| Compound | Case | Method | H-Cl distance (new bond in the second product) [Å] | H-Cl Mayer bond order (new bond in the second product) |
|---|---|---|---|---|
| gas-phase reaction MoOCl4 + Si(OOH)(OSiH3)3 → MoO(OOSi(OSiH3)3)Cl3 + HCl | second reactant: a molecular model of a hydroperoxide; surface modeled: silica | ωB97X-D3(BJ) | 1.28 | 0.99 |